First-principles data

Q: What does PBEsol ΔSCF on HSE06+D3(BJ) geometries give for an S atom (bonded to 3 Hf at 2.48 to 3.02 Å; 0.6 Å from the defect's centre; 0.5 Å into the amorphous HfO2 from the interface) at an O vacancy (charge 0; 1.1 Å into the amorphous HfO2 from the interface) in a stack of a-HfO2/1L-MoS2 heterostructure (remark: atoms' shifts narrowly missed their lab check; one small model of the interface; includes a wider rearrangement of the stack; atoms move off their sites; includes this model's interface dipole)?
A: The core-level S 2p binding-energy shift (relative to the mean line inside the monolayer MoS2 without the defect) is -2.14 eV, the initial-state part of the S 2p shift (relative to the mean line inside the monolayer MoS2 without the defect) is -2.57 eV and the final-state (screening) part of the S 2p shift (relative to the mean line inside the monolayer MoS2 without the defect) is 0.43 eV.